First-principles data

| Formula | Space group | Case | Theory | Remark | Result |
|---|---|---|---|---|---|
| low-density a-InGaZnO<sub>4</sub> model with ρ = 5.24 g·cm⁻³ | - | 11 O atoms (those within 4 Å of the defect) at an O vacancy (charge 0; the missing O was bonded to 2 Ga and 1 Zn; nearest metals Ga at 1.4 Å, Ga at 1.6 Å, Zn at 2.2 Å, Ga at 3.3 Å and In at 3.3 Å) | r2SCAN | not checked against measurements; a learned potential made the glass | mean initial-state ΔE<sub>B</sub>(O 1s) relative to the same atoms with no defect 0.03 eV |
| reaction TiHCl<sub>2</sub>(g) → TiCl<sub>2</sub>(g) + H(g) | - | - | ωB97M-V//ωB97X-D3(BJ) | not checked against measurements | bond dissociation energy D_0 2.41 eV |
| a-SiO<sub>2</sub> slab carrying 1.4 free OH per nm² of surface | - | etch step (*O)3SiF + HF(g) + H2O(g) → (*O)2SiF2 + *OH + H2O(g) (HF breaking the Si-O back bond, with H2O as the proton's relay), Si center, neighbors before reaction F (1.58 Å), O (1.62 Å), O (1.64 Å) and O (1.66 Å), scission of the 1.66 Å bond, 1.45 nm² cell | r²SCAN+rVV10 | one patch of a glass that a learned potential made; one site of one small amorphous model; other bonds change too; the surface is metastable, as it has a lower form | highest occupied eigenvalue of the reacted slab, referenced to the vacuum level, with no gas-phase products present -7.67 eV; slab LUMO energy vs. vacuum after reaction, with any gas-phase product removed -1.94 eV; outward dipole difference per cell, μ<sub>final</sub> − μ<sub>initial</sub>, between the surfaces after and before the step, with any gaseous product desorbed 0.01 e Å |
| Mo(110)-(2×1)-O (θ = 1/2, 3-fold hollow sites) | - | C atom (bonded to 3 H and N; one of 8 alike) of intact adsorbed Hf(NMe2)4, surface coverage 0.89 nm⁻² | r²SCAN+rVV10 | partly dissociated, with a bond stretched by over 18%; at best metastable, as a reacted form is lower | shortest C-H bond distance 1.09 Å; distance from C to its farthest bonded H neighbor 1.10 Å; C-N bond distance 1.45 Å; Δz above the uppermost heavy atom of the adsorbate-free surface 4.6 Å |
| Si | - | migration of the boron interstitial, path: the lowest for long-range travel, charge +1 | r2SCAN | a rival form or path lies close; this method missed its lab check | minimum eigenvalue of ΔP<sub>ij</sub> = P<sub>ij</sub>(saddle) − ⟨P<sub>ij</sub>(ground state)⟩, averaged over orientations, P being the elastic dipole tensor (positive for expansion) 7.2 eV; middle eigenvalue of ΔP = P<sub>saddle</sub> − ⟨P<sub>ground</sub> state⟩, with ⟨ ⟩ the average over orientations (positive for lattice expansion) 7.2 eV; highest principal value of the activation elastic dipole tensor (saddle point minus orientation-averaged ground state, positive for expansion) 14.1 eV |
| bare Ru(0001) surface | - | reaction [C2H3O2]* + HfCl4 → Cl* + [C2H3O2]HfCl3* at a full inhibitor layer of acetic acid (bound by AcOH → C2H3O2* + ½ H2; 7.6 per nm²), less one molecule per cell,, 1.57 nm² supercell | r²SCAN+rVV10 | not checked against measurements | ΔE, separated reactants → adsorbed products -1.84 eV |
| diamond(111), with one H on each top C atom | - | band of the antisymmetric Si-C stretch of CH3 bonded to Si (mixed with the rock of CH3 bonded to Si; 2 modes per cell) at the reacting site after the step C-H* + SiMe3(NMe2) → C-SiMe3* + HNMe2, 0.9 nm² cell | r²SCAN+rVV10 | the product may have lower forms | intensity-weighted centroid of the harmonic frequencies 661 1/cm; harmonic wavenumber after deuteration (H → D) 553 1/cm |
| Cu | Fm-3m | constant hydrostatic P = 8 GPa, tension ∥ [111], other σ<sub>ij</sub> relaxed, σ and ε referenced to the state under P alone | r2SCAN | past the first instability in r2SCAN | length of the most stretched Cu–Cu bond at 12.5% tensile strain 2.684 Å; length of the most stretched Cu–Cu bond at 15% tensile strain 2.726 Å; length of the most stretched Cu–Cu bond at 17.5% tensile strain 2.767 Å; length of the most stretched Cu–Cu bond at 20% tensile strain 2.810 Å; length of the most stretched Cu–Cu bond at 22.5% tensile strain 2.853 Å; length of the most stretched Cu–Cu bond at 25% tensile strain 2.896 Å |
| gaseous BMe2Et | - | name: ethyldimethylborane | binary-encounter-Bethe (BEB) theory on Hartree-Fock orbitals with an ωB97M-V threshold | not checked against measurements | peak electron-impact total ionization cross section (TICS) 13.4 Å²; electron energy at the ionization cross section maximum 74 eV |
| V_O in W(110)/a-HfO<sub>2</sub>/W(110) | - | 1.2 Å from the outermost atomic plane of the electrode at interface 1, coordinated by 1 Hf and 3 W, 8.8×10¹³ cm⁻² | PBEsol | one site in one model | Bader electrons gained by the electrode from the defect 0.96 |
| the third transition state in the aqueous cleavage of the Si-N bond of Si(NHSiH3)F2-NHSiH3 (a cluster model of silicon nitride) by water (helped by H3PO4) | - | 3 further explicit waters, etchant at 1 mol/L, associative path; at this point: H transfer | ωB97M-V/SMD//B3LYP-D4 | - | Si-N Wiberg bond order (bond to the leaving group) 0.63; IAO net charge q(Si) of the central atom 1.93 e; IAO-derived partial atomic charge on the N being displaced -1.05 e |
| CHCHN(ads) on NiSi<sub>2</sub>(111) with Si termination | - | - | r²SCAN+rVV10//rev-vdW-DF2 | the same calculation in rev-vdW-DF2 missed its lab check | E<sub>form</sub> (ref. CH<sub>4</sub>(g), NH<sub>3</sub>(g), H<sub>2</sub>(g)) 3.19 eV |